Computed values

## C35H24N2O14Rh2 (space group P-1)
r2SCAN+rVV10 results
a-axis hole mass m_h,a: 0.75 m0

## Hg2RbBSe4 (space group I222)
r2SCAN+rVV10 results
hole effective mass along c: 0.97 m0
effective hole mass parallel to b: 1.3 m0
a-axis hole mass m_h,a: 1.9 m0

## TiBaSi2O7 (space group C2)
r2SCAN results
hole mass m_h at 13 degrees from [101]: 1.4 m0
effective hole mass parallel to b: 2.2 m0
hole mass m_h at 10 degrees from [10−1]: 6.3 m0

## C4H10CaN2O10 (space group C2/c)
r2SCAN+rVV10 results
effective hole mass parallel to b: 5.9 m0
hole effective mass along c: 20 m0

## Ce2SiO4Te (space group Pbcm)
r2SCAN+U results
effective hole mass parallel to b: 0.95 m0
hole effective mass along c: 14 m0
a-axis hole mass m_h,a: 47 m0

## PbTl2Rb2Cl6 (space group C2/m)
r2SCAN+rVV10 results
hole effective mass along [101]: 0.70 m0
effective hole mass parallel to b: 3.7 m0
hole mass m_h at 6 degrees from [10−1]: 16 m0

## KBr4 (space group P-1)
r2SCAN+rVV10 results
hole mass m_h at 9 degrees from [01−1]: 0.86 m0
hole mass m_h at 8 degrees from [1−1−1]: 2.9 m0
hole mass 27° off the bc-plane normal: 5.2 m0

## CdCeI6 (space group P-31m)
r2SCAN+rVV10 results
in-plane (ab) hole effective mass: 1.2 m0
hole effective mass along c: 1.7 m0

## Na3TiF8 (space group Cmcm)
r2SCAN results
hole effective mass along c: 7.9 m0

## CoZn2Cl6 (space group C2/c)
r2SCAN+U+rVV10 results
hole mass 7° off the bc-plane normal: 7.0 m0
effective hole mass parallel to b: 11 m0
m_h at 7° to [001]: 37 m0

## Rb2TeO3 (space group P-3)
r2SCAN results
in-plane (ab) hole effective mass: 6.5 m0
hole effective mass along c: 2.0 m0

## Cu2CaO3 (space group Pmmn)
r2SCAN results
a-axis hole mass m_h,a: 0.41 m0
effective hole mass parallel to b: 11 m0
hole effective mass along c: 24 m0

## KTb(SeO4)2 (space group P-3)
r2SCAN results
in-plane (ab) hole effective mass: 11 m0
hole effective mass along c: 10 m0

## CoH2Br2 (space group C2/m)
r2SCAN+U+rVV10 results
a-axis hole mass m_h,a: 1.5 m0
effective hole mass parallel to b: 1.6 m0

## Pr2CoTiO6 (space group P21/c)
r2SCAN+U results
m_h at 9° to the (001) plane normal: 3.3 m0
effective hole mass parallel to b: 7.7 m0
hole band mass in a direction inclined at 9° to [100]: 12 m0

## Na2MgHfTe4 (space group P2/m)
r2SCAN+rVV10 results
effective hole mass parallel to b: 0.22 m0
hole band mass in a direction inclined at 4° to [100]: 0.79 m0
m_h at 4° to the (001) plane normal: 3.5 m0